Computed values

According to strained cells' stresses (r2SCAN), LuCuZnAsP [P3m1] (temperature: 900, bands: hse06, carriers: electrons, doping: 19) has a P-wave modulus (AMSET input) of 161 GPa. According to DFT (r2SCAN), B2N2ScZr2 [R-3m, no. 166] has a modulus of rigidity (G) of 196 GPa and a Young modulus of 463 GPa.